Calculated properties

According to r2SCAN, N diffusing interstitially in rhombohedral lanthanum aluminate (1- charge state) (remark: this method missed its lab check) has a three-dimensional diffusion barrier of 1.17 eV. At the CCSD(T) embedded in RPA+ level, B diffusing interstitially in orthorhombic yttrium fluoride (3+ charge state) (remark: this method missed its lab check) shows an activation energy for migration along [0 1 0] of 1.31 eV. According to r2SCAN, P diffusing interstitially in zinc-blende cadmium telluride (1- charge state) (remark: In r2SCAN, at the highest saddle, a mostly filled level lies 0.28 eV above the host's conduction edge, so with that method's gap the defect may not hold this charge there) has a three-dimensional migration energy of 0.59 eV. At the r2SCAN level, diffusion of the Si_Y-V_Y complex in bixbyite yttrium oxide (2- charge state) (remark: this method missed its lab check) shows a three-dimensional diffusion barrier of 2.80 eV. According to r2SCAN, W diffusing interstitially in zinc-blende indium phosphide (1+ charge state, unpaired electrons: 1) (remark: The search reached its limit of time before it had tried every likely hop, so a lower path is likelier than usual; If the spin changes on the way, to 3 unpaired electrons, the barrier in r2SCAN could be as low as 0.95 eV; If the spin changes on the way, to 3 unpaired electrons, the barrier in HSE06 could be as low as 0.78 eV) has a three-dimensional diffusion barrier of 1.17 eV. According to r2SCAN, Ru diffusing interstitially in 4H-silicon carbide (2+ charge state) has a 2D migration barrier in the (0 0 1) plane of 3.26 eV and an upper-bound migration barrier for 3D percolation of 4.07 eV. At the HSE06 on a learned potential's paths level, O migration by the vacancy mechanism in Ruddlesden-Popper Sr2TiO4 (I4/mmm) (charge: -2, path: the easiest) shows a migration energy of 0.54 eV. According to r2SCAN on a learned potential's paths, Zr vacancy hopping in Ge3Zr5 (P63/mcm, No. 193) (path: the easiest) has a migration energy of 1.69 eV. According to r2SCAN, C diffusing interstitially in θ-alumina (2- charge state) has a migration barrier E_m in the [0 1 0] direction of 1.29 eV, a (0 0 1) in-plane migration barrier (upper bound) of 3.53 eV and an upper-bound migration barrier for 3D percolation of 3.55 eV. According to RPA+ on HSE06's orbitals, H diffusing interstitially in bulk 2H-tungsten diselenide (1+ charge state) (remark: this method missed its lab check) has a migration energy barrier E_m within the (0 0 1) plane of 1.02 eV. At the r2SCAN level, Mo migration by the interstitial mechanism in GaAs (F-43m) (zinc-blende, charge 0) (remark: If the spin changes on the way, to 4 unpaired electrons, the barrier in r2SCAN could be as low as 1.26 eV; If the spin changes on the way, to 4 unpaired electrons, the barrier in HSE06 could be as low as 1.27 eV; If the spin changes on the way, to 2 unpaired electrons, the barrier in r2SCAN in the smaller cell could be as low as 1.69 eV) shows a three-dimensional migration energy of 2.06 eV. According to HSE06 on a learned potential's paths, Br vacancy hopping in Br6Eu4O (P63mc, No. 186) (ion charge: -1, path: the easiest) has a migration energy of 0.46 eV.